Computed values

Compound & Space group & Functional & Remark & Cd3S2Se–Cd3Te2Se mixing energy (Cm endmembers as reference) [meV atom⁻¹] \\
\hline
Cd3TeSSe & Cm, No. 8 & SCAN & doubtful: it includes the strain energy of another functional's geometry & 11.28 \\